Computed values

rhombohedral SbI3, 2D sheet, 1 layer by DFT-LDA -> cleavage energy 0.15 J/m²
PbBr2 (space group No. 166), 2D sheet, 1 layer by rev-vdW-DF2 -> cleavage energy 0.17 J/m²